[rev-vdW-DF2//r²SCAN+rVV10] methylated amorphous SiO2 (a model of SiOCH), with 2.8 Si-CH3 and 1.4 OH per nm², reaction O-H* + RuCp2 → O-Ru(C5H5)* + CpH (RuCp2 = bis(cyclopentadienyl)ruthenium) at a full inhibitor layer of acetic acid (bound by AcOH + OH* → C2H3O2* + H2O; 0.7 per nm²), 1.45 nm² cell (remark: not checked against measurements; one patch of a glass that a learned potential made; the slab may have a lower form): ETS − E(separated reactants) = 1.96 eV, energy barrier with respect to the adsorbed state = 2.46 eV, increase in TS energy caused by the inhibitor, relative to the uninhibited surface, each at its best site = 0.59 eV, reaction energy with the products still adsorbed, referenced to the separated reactants = 1.12 eV, overall reaction energy, separated reactants to separated products = 2.58 eV
[HSE06-D3(BJ)//r²SCAN+rVV10] amorphous HfO2 with 6.7 OH per nm², reaction Hf(NMe2)4 → HfC8H24N4(H)* (in which the surface's O-H bond parts, with what it took from the surface in brackets; Hf(NMe2)4 = tetrakis(dimethylamido)hafnium) at a full inhibitor layer of (diethylamino)trimethylsilane (bound by SiMe3(NEt2) + H* → SiC3H9* + C4H11N; 2.5 per nm²), 1.19 nm² cell (remark: not checked against measurements; one patch of a glass that a learned potential made): ETS − E(separated reactants) = -0.55 eV, energy barrier with respect to the adsorbed state = 0.45 eV, increase in TS energy caused by the inhibitor, relative to the uninhibited surface, each at its best site = 1.92 eV
[rev-vdW-DF2//r²SCAN+rVV10] clean (0001) surface of ruthenium, reaction [C4H9S]* + AlCl3 → Cl* + [C4H9S]AlCl2* at a full inhibitor layer of butanethiol (bound by BuSH → C4H9S* + ½ H2; 5.7 per nm²), less one molecule per cell,, supercell area of 1.57 nm² (remark: not checked against measurements; a higher saddle may lie on the way; an unconfirmed saddle): ETS − E(separated reactants) = -1.35 eV, energy barrier with respect to the adsorbed state = 0.67 eV
[ωB97M-V//r²SCAN+rVV10] non-crystalline Si3N4 with 4.3 surface NH2 and 4.3 surface NH per square nanometer, reaction [C4H10O3Si]H* + HfCl4 → [C4H10O3Si]HfCl3* + HCl at a full inhibitor layer of butyltrihydroxysilane (bound by Si(nBu)(OH)3 + NH2* → SiC4H11O3* + NH3; 3.4 per nm²), supercell area of 1.16 nm² (remark: not checked against measurements; from a constrained structure, not a true saddle; its edge-sharing tetrahedra may be unusually reactive; one patch of a glass that a learned potential made; the slab has a lower form; the top may be a constrained point on the way into the layer): ETS − E(separated reactants) = -0.60 eV